First-principles data

DFT (PBEsol) gives interstitial Pt in wurtzite AlN (P63mc) (neutral) an on-site force constant of Pt (softest direction) of 4.7 eV/Å², an on-site force constant of Pt (intermediate direction) of 16.8 eV/Å² and an on-site force constant of Pt (stiffest direction) of 44.2 eV/Å².